NaBr3 (R-3m) by r²SCAN → crystallographic density Dx 3.09 g cm⁻³, decomposition energy (negative if stable) 30 meV/atom, atomisation energy per atom 2.14 eV/atom
tetragonal SrCo₂Ge₂ (I4/mmm) by r²SCAN → magnetic moment per atom 0.00 μ_B/atom
tetragonal HfTiTc (I4mm) by r²SCAN → formation enthalpy -0.36 eV/atom
orthorhombic Tl₅SbO₅ (Cmc2₁) by DD-r2SCANH with spin-orbit coupling → Eg^dir − Eg (DD-r2SCANH) 0.00 eV
monoclinic Na₅Ca₂Al(PO₄)₄ (Cc) by HSE → computed E_gap 6.62 eV
cubic perovskite CsCaF3 (Pm-3m) by r²SCAN (remark: without LO-TO splitting) → highest Γ-point phonon frequency 369 cm⁻¹
ZnSiSbAs (Cc) by r2SCAN+rVV10 → crystallographic density Dx 5.01 g cm⁻³, decomposition energy (negative if stable) 38 meV/atom, atomisation energy per atom 3.21 eV/atom
hexagonal BiRe₃O₁₂ (P6₃/m), window: 700 1400 by r2SCAN+rVV10 → position of the strongest Raman peak between 700 and 1400 cm⁻¹ 989 cm⁻¹, Raman efficiency of the most intense line between 700 and 1400 cm⁻¹ 238.9 10⁻⁹ per cm and steradian, combined scattering efficiency of all Raman peaks from 700 to 1400 cm⁻¹ (longitudinal optical phonons omitted) 747.4 10⁻⁹ per cm and steradian, Raman area ratio A_peak/A_total (strongest peak within 700–1400 cm⁻¹ over full spectrum) 18 %, highest zone-centre vibrational wavenumber excluding the longitudinal-optical (LO) shift 1046 cm⁻¹